Simulation summary

With DFT (PBE), we obtain for Ir2PtCuAl4 (Pm) an electronic DOS in a window of about ±0.2 eV centered on the Fermi energy of 0.456 states/eV per atom.
Calculations on SnBiF (tin bismuth fluoride) (P-6m2) (in the SnSbF lattice) with r2SCAN meta-GGA yield an electronic DOS in a window of about ±0.2 eV centered on the Fermi energy of 0.403 states/eV per atom and a mean carrier speed at the Fermi energy of 8.299 10⁵ m/s.
Calculations on intermetallic Bi2Zn (I4/mmm) with PBE+D3(BJ) yield an electronic DOS in a window of about ±0.2 eV centered on the Fermi energy of 0.556 states/eV per atom.
Calculations on CdSn2ZnO4 (Pmm2) (at 9 GPa) with r2SCAN meta-GGA yield an electronic DOS in a window of about ±0.2 eV centered on the Fermi energy of 0.100 states/eV per atom.
With r2SCAN meta-GGA, we obtain for intermetallic Sr5Ag4Al (P4/mmm) an electronic DOS in a window of about ±0.2 eV centered on the Fermi energy of 0.765 states/eV per atom.
With DFT (PBE), we obtain for SrZrPd4As2 (strontium zirconium palladium arsenide) (R-3m) (at 2 GPa) an electronic DOS in a window of about ±0.2 eV centered on the Fermi energy of 0.181 states/eV per atom.
Calculations on intermetallic W3Ta5 (P2/m) (+1.5% [001]/[010] shear strain) with r2SCAN meta-GGA yield an electronic DOS in a window of about ±0.2 eV centered on the Fermi energy of 0.736 states/eV per atom, a total energy per atom referenced to zero strain of 1.104 meV atom⁻¹ and a shear stress τ of 1.339 GPa.
Calculations on ZrMoN2 (zirconium molybdenum nitride) (P-3m1) with WC (remark: doubtful) yield an electronic DOS in a window of about ±0.2 eV centered on the Fermi energy of 0.324 states/eV per atom.
With revTPSS, we obtain for In2ScAlO6 (indium scandium aluminum oxide) (P4/mmm) (in the La2ScAlO6 lattice) an electronic DOS in a window of about ±0.2 eV centered on the Fermi energy of 0.346 states/eV per atom.
With DFT (PBEsol), we obtain for SrPdZnGe2 (strontium palladium zinc germanide) (I-4m2) (uniaxially strained by +1.5% along [100]) an electronic DOS in a window of about ±0.2 eV centered on the Fermi energy of 0.327 states/eV per atom, a total energy per atom referenced to zero strain of 1.662 meV atom⁻¹ and a uniaxial stress σ (positive in tension) of 1.803 GPa.
Calculations on Cu5Ge2 (copper germanide) (R-3m) with DFT (PBE) yield an electronic DOS in a window of about ±0.2 eV centered on the Fermi energy of 0.324 states/eV per atom.
Calculations on Pb2SnNbO6 (lead tin niobium oxide) (P4/mmm) with DFT (PBEsol) yield an electronic DOS in a window of about ±0.2 eV centered on the Fermi energy of 0.327 states/eV per atom.
Calculations on intermetallic Fe2Mn3Ni3 (Pmmm) with DFT (PBEsol) (remark: doubtful) yield an electronic DOS in a window of about ±0.2 eV centered on the Fermi energy of 1.054 states/eV per atom, a near-E_F spin polarization of 25.90 % and a maximum spin magnetic moment on a single atom of 2.131 Bohr magnetons.
Calculations on WZrSe4 (tungsten zirconium selenide) (P-6m2) with GFN1-xTB (tight binding) yield an electronic DOS in a window of about ±0.2 eV centered on the Fermi energy of 0.223 states/eV per atom, a modulus of rigidity (Hill average) of 19.99 GPa, a VRH Young's modulus of 52.90 GPa, a second-order elastic constant C11 of 128.5 GPa, a second-order elastic constant C12 of 44.71 GPa and a second-order elastic constant C13 of 15.44 GPa.
Calculations on EuRh2As2 (europium rhodium arsenide) (I4/mmm) (in the EuFe2As2 lattice) with PW91 (remark: doubtful) yield an electronic DOS in a window of about ±0.2 eV centered on the Fermi energy of 0.775 states/eV per atom and a near-E_F spin polarization of 23.37 %.
Calculations on FeNiB2 (iron nickel boride) (I-4m2) ((100) plane strained biaxially by +1.2%) with vdW-DF-C09 yield an electronic DOS in a window of about ±0.2 eV centered on the Fermi energy of 0.635 states/eV per atom, a near-E_F spin polarization of -38.10 % and a maximum spin magnetic moment on a single atom of 1.207 Bohr magnetons.
Calculations on ZrHf2C3 (P-3m1) (on the lattice of ZrTa2C3) with revPBE yield an electronic DOS in a window of about ±0.2 eV centered on the Fermi energy of 0.136 states/eV per atom.
Calculations on VTiSi2 (vanadium titanium silicide) (Pmmm) with DFT (PBEsol) yield an electronic DOS in a window of about ±0.2 eV centered on the Fermi energy of 0.698 states/eV per atom and a mean carrier speed at the Fermi energy of 3.607 10⁵ m/s.
Calculations on intermetallic YHf2Zr (Pmm2) with r2SCAN meta-GGA yield an electronic DOS in a window of about ±0.2 eV centered on the Fermi energy of 0.768 states/eV per atom and a mean carrier speed at the Fermi energy of 2.962 10⁵ m/s.
With r2SCAN meta-GGA, we obtain for CoV2RuO6 (R3) (remark: doubtful) an electronic DOS in a window of about ±0.2 eV centered on the Fermi energy of 0.446 states/eV per atom, a near-E_F spin polarization of 99.99 % and a maximum spin magnetic moment on a single atom of 2.530 Bohr magnetons.
Calculations on SrAlP (strontium aluminum phosphide) (P4/nmm) (in the SrSnP lattice) with DFT (PBE) yield an electronic DOS in a window of about ±0.2 eV centered on the Fermi energy of 0.206 states/eV per atom.
With DFT (PBEsol), we obtain for BaSrSi4 (barium strontium silicide) (I-4m2) ((001) plane strained biaxially by -0.75%) an electronic DOS in a window of about ±0.2 eV centered on the Fermi energy of 0.286 states/eV per atom, a total energy per atom referenced to zero strain of 0.935 meV atom⁻¹ and an average in-plane stress (σ_xx + σ_yy)/2 (tensile > 0) of -0.861 GPa.
With DFT (PBE), we obtain for TaTiCN (R3m) an electronic DOS in a window of about ±0.2 eV centered on the Fermi energy of 0.330 states/eV per atom and a mean carrier speed at the Fermi energy of 6.801 10⁵ m/s.
Calculations on B2 CdSc (Pm-3m) with r²SCAN+rVV10 yield an electronic DOS in a window of about ±0.2 eV centered on the Fermi energy of 0.845 states/eV per atom and a mean carrier speed at the Fermi energy of 4.022 10⁵ m/s.